At the optPBE-vdW level, Pt7Si2Zn (100) (I4/mmm) (7.9 Å thick) shows a DOS within ~0.2 eV of EF of 0.612 states/eV per atom. At the HSE06 hybrid DFT level, K2YBiS4 (P2/m) shows a calculated widest DOS gap near the Fermi level EF of 2.814 eV and a calculated HOMO-LUMO energy gap ΔEHL of 2.814 eV. At the DFT (PBEsol) level, a neutral C vacancy (next to 1 Ti and 5 Zr) in Zr2TiC2 (C2/m) (30-atom cell, from the pure elements) shows a defect formation energy of 2.20 eV. At the HSE06 hybrid DFT level, B2BaMgO5 (C2) shows a calculated widest DOS gap near the Fermi level EF of 6.172 eV and a calculated HOMO-LUMO energy gap ΔEHL of 6.172 eV. According to DFT (PBEsol), a (10-10) film of YNi2Ge (about 10 Å thick (on the ordered crystal's own axes), with Pt for the outermost Ni) has a DOS within ~0.2 eV of EF of 0.688 states/eV per atom. At the r2SCAN meta-GGA level, B_{Si} in Cu2FeS4Si (Pmn21) (1 out of 4) shows an a-axis lattice constant of 7.307 angstrom, a b-axis lattice constant of 6.304 angstrom, a lattice parameter c of 6.052 angstrom, an average distance from the impurity site to the 4 nearest atoms of 1.950 angstrom and a relative change in volume per atom of -2.562 %. At the HSE06 hybrid DFT level, As_{N} in NOP (Cc) (x_As = 12.5%) shows a calculated widest DOS gap near the Fermi level EF of 4.285 eV and a calculated HOMO-LUMO energy gap ΔEHL of 4.285 eV. According to HSE06 hybrid DFT, Mg substituting for Zn in ZnO2 (Pa-3) (1 in 16) has an a-axis lattice constant of 4.882 angstrom, an average distance from the impurity site to the 6 nearest atoms of 2.088 angstrom and a relative change in volume per atom of -0.191 %. According to DFT (PBEsol), Hg_{Ag} in AgSe2Yb (P212121) (1 out of 8) (remark: doubtful: two programs disagree under PBEsol) has a DOS within ~0.4 eV of EF of 3.096 states/eV per atom. At the HSE06 hybrid DFT level, Al2Hf3O12Sr3 (R3) shows a calculated widest DOS gap near the Fermi level EF of 5.815 eV and a calculated HOMO-LUMO energy gap ΔEHL of 5.815 eV. According to N12, ordered Mg0.5Cd0.25Hg0.25Se (11-20) (P3m1) (8.6 Å thick) has an electron affinity of 3.90 eV. According to r2SCAN meta-GGA, a neutral O vacancy (site 3 of 4) in Ag2CuPO4 (P1) (32-atom cell, from the pure elements) has a defect formation energy of 3.60 eV. According to r2SCAN meta-GGA, a (110) film of ZrTiO4 (about 7 Å thick ({100} on the underlying tetragonal axes)) has a VBM depth below vacuum of 7.81 eV. According to LDA (VWN), InPt8 (I4/mmm) has a calculated bandgap energy of 0.00 eV. At the DFT-LDA level, CrW2 (001) (Cmcm) (6.5 Å thick) shows an electron work function of 5.14 eV. According to DFT (PBEsol), P_{N} (next to 6 Ta) in CN2NbTa2 (P3m1) (1 out of 8) has a DOS within ~0.4 eV of EF of 0.421 states/eV per atom. At the GAM level, Se3Ti2 (010) (P21/m) (8.8 Å thick) shows a DOS within ~0.2 eV of EF of 0.631 states/eV per atom. At the r2SCAN+SOC level, In_{Pt} in fluorite-type PtSn2 (1 out of 8) (remark: doubtful) shows a substitutional energy of 2.60 eV. According to mBEEF, As_{Se} (site 1 of 2) in BeCdSe2 (Pmc21) (1 out of 16) (remark: doubtful: it includes the strain energy of another functional's geometry) has a substitutional energy of 2.29 eV. According to HSE06 hybrid DFT, a (010)-oriented slab of InPt5 (roughly 8 Å in thickness, a {110} face of the cubic parent, outermost platinum substituted with palladium) has a DOS within ~0.2 eV of EF of 0.703 states/eV per atom. At the MACE-MPA-0 (machine-learned potential) level, antiperovskite Ba3OSn shows a bulk modulus K of 40 GPa. At the N12 level, the (110) surface of Y8IrZn2 (C2/m) (9.6 Å film) shows an electron work function of 2.80 eV. According to DFT (PBEsol), Ti_{Hf} in C4Hf3V (Pm-3m) (1 out of 12) has a DOS within ~0.4 eV of EF of 0.350 states/eV per atom. At the DFT (PBEsol) level, CdK2S4Sn (100) (C2) (10.6 Å thick) shows an electron affinity of 3.88 eV.